Simulation summary

[PET-OMat-S (machine-learned potential)] Cs2UBr6 (cesium hexabromouranate(IV)) (No. 225), (1 1 1) facet, film thickness 12.7 Å: surface energy = 0.03 J/m²
[HSE] Mg2BN2Br (C2/c), (010) surface, 9.9 Å film: surface energy = 0.79 J/m²
[LDA] Sc3BC3(1 1 0) slab (No. 123), film thickness 9.3 Å (remark: doubtful: it includes the strain energy of another functional's geometry): surface energy = 1.51 J/m²
[SOGGA] Pd4Ag5(0 0 1) slab (No. 139), film thickness 4.0 Å (remark: doubtful: it includes the strain energy of another functional's geometry): surface energy = 1.58 J/m²
[r²SCAN] Ba2AuO4(0 0 1) slab (No. 139), film thickness 19.3 Å: surface energy = 0.56 J/m²
[PET-OMat-S (machine-learned potential)] AgCuAu2Sn2(0 0 1) slab (No. 71), film thickness 20.3 Å: surface energy = 0.54 J/m²
[r²SCAN] Pb2Cd2SnSe5(11-20) slab (No. 166), film thickness 4.2 Å: surface energy = 0.18 J/m²
[r²SCAN] V2Pt(0 0 1) slab (No. 139), film thickness 11.8 Å: surface energy = 3.46 J/m²
[r²SCAN] Fe (iron) (No. 225), (1 1 1) facet, film thickness 11.8 Å (remark: doubtful): surface energy = 2.42 J/m² [experiment: Fe (bcc, Im-3m): mean surface energy = 2.1 J/m²]
[r2SCAN+rVV10] VCr2Mn3 (P4/mmm), (110) surface, 9.9 Å film: surface energy = 3.57 J/m²
[r2SCAN+rVV10] MgTiAuAg (F-43m), (110) surface, 9.1 Å film: surface energy = 1.54 J/m²
[PET-MAD-S 1.6 (machine-learned potential)] Pb4SSeTe2(0 1 0) slab (No. 12), film thickness 4.4 Å: surface energy = 0.21 J/m²
[WC] Mg5Rh6Cu(0 0 1) slab (No. 71), film thickness 13.0 Å (remark: doubtful: it includes the strain energy of another functional's geometry): surface energy = 1.79 J/m²
[r²SCAN] YHf5N6(0 1 0) slab (No. 12), film thickness 14.5 Å: surface energy = 3.16 J/m²
[HSE12s] Rh2ZnGe (Fm-3m), (110) surface, 8.4 Å film (remark: doubtful: it includes the strain energy of another functional's geometry): surface energy = 1.34 J/m²
[r²SCAN] Li2MgZnN2 (R3m), (11-20) surface, 8.7 Å film: surface energy = 1.36 J/m²
[HSE] Pt4Ni4Ga(1 1 0) slab (No. 139), film thickness 11.1 Å (remark: doubtful: it includes the strain energy of another functional's geometry): surface energy = 1.66 J/m²
[HSE] BaCuO2 (barium cuprate) (No. 152), (10-10) facet, film thickness 16.3 Å (remark: doubtful: it includes the strain energy of another functional's geometry): surface energy = 0.46 J/m²
[HSE] V2In(1 1 0) slab (No. 139), film thickness 4.5 Å (remark: doubtful: it includes the strain energy of another functional's geometry): surface energy = 1.73 J/m²
[GGA-PBEsol] V4WRu(1 0 0) slab (No. 65), film thickness 4.2 Å: surface energy = 3.12 J/m²
[HSE] MoPd2(1 0 0) slab (No. 63), film thickness 8.2 Å (remark: doubtful: it includes the strain energy of another functional's geometry): surface energy = 2.34 J/m²
[TM] BaTiO3 (barium titanate) (No. 15), (0 0 1) facet, film thickness 8.9 Å (remark: doubtful: it includes the strain energy of another functional's geometry): surface energy = 0.74 J/m²
[r2SCAN+rVV10] VBiO3 (Pnma), (100) surface, 11.2 Å film: surface energy = 1.23 J/m²
[GGA-PBEsol] MgO2 (Pa-3), (110) surface, 3.4 Å film: surface energy = 1.44 J/m²